Computed values

Compound & Symmetry & System & Functional & Remark & Surface energy per unit area [J/m²] \\
\hline
NiAs2 & C2/c & (110) surface, no spin & r2SCAN meta-GGA & - & 0.92 \\
(20$\bar{1}$)-oriented monoclinic calcium metavanadate surface & C2/m & - & r2SCAN meta-GGA & - & 0.44 \\
YAl & Pm-3m & (211) surface & r2SCAN meta-GGA & perhaps lowered by a distortion & 1.15 \\
(010)-oriented triclinic Fe$_7$Al$_{12}$ surface & P$\bar{1}$ & - & DFT (PBEsol) & - & 2.04 \\
CaNi2As2 & I4/mmm & (103) surface, no spin & r2SCAN meta-GGA & - & 0.66 \\
Nb3Se4 & P63/m & (11-20) surface & r2SCAN meta-GGA & - & 0.73 \\
(010)-oriented orthorhombic Y$_3$SiTe$_2$ surface & Immm & - & r2SCAN+rVV10 & - & 0.70 \\
(001)-oriented monoclinic Ra$_3$RuO$_6$ surface & C2/m & - & r2SCAN meta-GGA & - & 0.55 \\
(10$\bar{1}$2)-oriented trigonal SrAlIO$_6$ surface & P$\bar{3}$1c & - & r2SCAN meta-GGA & may be polar & 1.24 \\
Ca2FeAlO5 & Ima2 & (010) surface & r2SCAN meta-GGA & may be polar & 2.03 \\
(110)-oriented tetragonal Cu$_3$AsTe$_4$ surface & I$\bar{4}$2m & - & r2SCAN meta-GGA & - & 0.32 \\
(11$\bar{2}$3)-oriented hexagonal Ti$_2$Mn$_3$Si surface & P6$_3$/mmc & - & r2SCAN meta-GGA & - & 2.30 \\
Pd3S8 & R-3 & (10-11) surface & r2SCAN meta-GGA & - & 0.31 \\
(110)-oriented orthorhombic difluorophosphoric anhydride surface & Pcca & - & r2SCAN+rVV10 & - & 0.18 \\
(01$\bar{1}$8)-oriented rhombohedral TiV$_2$C$_2$ surface & R$\bar{3}$m & - & r2SCAN meta-GGA & - & 2.48 \\
(01$\bar{1}$8)-oriented rhombohedral BaSn$_3$S$_4$ surface & R$\bar{3}$m & - & r2SCAN+rVV10 & - & 0.28 \\
Ti4Sn & Imma & (101) surface & r2SCAN meta-GGA & - & 1.82 \\
(101)-oriented tetragonal Fe$_4$CoAl surface & P4/mmm & - & r2SCAN meta-GGA & - & 2.32 \\
Ti5TaOs4 & R-3m & (10-10) surface & r2SCAN meta-GGA & - & 3.03 \\
(111)-oriented monoclinic platinum diarsenide surface & C2/c & - & r2SCAN meta-GGA & - & 1.12 \\
(105)-oriented tetragonal Mn$_5$ZnGa$_4$ surface & P4/mmm & - & r2SCAN meta-GGA & - & 1.17 \\
Hf3Te4 & P63/m & (11-20) surface & r2SCAN meta-GGA & - & 0.60 \\
(100)-oriented tetragonal MoPd$_8$ surface & I4/mmm & - & r2SCAN meta-GGA & - & 1.89 \\
(112)-oriented tetragonal NaYZn$_2$F$_8$ surface & I422 & - & r2SCAN meta-GGA & - & 0.42 \\